Computed values

formula	system	method	remark	result
(NH2 + H)/Si(100)-(2×1) (1 NH2 and 1 H per dimer, all NH2 on the same side of the row)	reaction Si-H* + aniline → Si-NHPh* + H2, surface cell area 1.18 nm², p = 10 Pa	transition-state theory on ωB97M-V//r2SCAN+rVV10	r2SCAN+rVV10 missed its lab check on sticking probabilities; with estimated vibrations	log10 of net reaction events per site per second at 150 °C, disregarding competing reactions -17.6; log10 of net reaction events per site per second at 250 °C, disregarding competing reactions -14.5; log10 of net reaction events per site per second at 350 °C, disregarding competing reactions -12.4; log10 of net reaction events per site per second at 450 °C, disregarding competing reactions -10.9
gas-phase dissociative ionization e⁻ + Al(NMe2) → Al + NMe2⁺ + 2 e⁻	-	CCSD(T)//ωB97X-D3(BJ)	not checked against measurements; a ground state's spin is unsure; the ion is taken intact, though it has a lower isomer	thermochemical threshold at 0 K 12.75 eV